Li₂TaNbO₆ (R3), neutral tantalum-site vacancy, vs. pure elements, 40 atoms/cell | MACE-MPA-0 (machine-learned potential) | energy of formation 14.60 eV
ScInO₃ (R3c) | vdW-DF | theoretical Eg (direct) 3.006 eV
In₄GaAs₂Bi₃ (I4̄m2) | SevenNet-0 (machine-learned potential) | average volume per atom 34.1 Å^3/atom
(112̄0) Ga₃AlN₄ surface (P3m1), 7.9 Å slab | GGA-PBEsol | average nearest-neighbor distance 1.877 Å | z_max − z_min of the slab's atomic positions 6.418 Å | closest atom–atom distance 1.791 Å
rhombohedral moly disulfide | HSE | theoretical Eg (direct) 2.264 eV
AlSb (P3m1), Ti substituting for Al, 1 in 18 | GGA-PBEsol (remark: doubtful) | energy of substitution 1.16 eV
(001) TaGeSi surface (C2), 20.0 Å slab | GGA-PBEsol | electronic DOS in a window of about ±0.2 eV centered on the Fermi energy 0.482 states/eV per atom
Ba₂SrCaTi₄O₁₂ (I4/mmm) | rigid-ion Morse (force field) | average volume per atom 12.3 Å^3/atom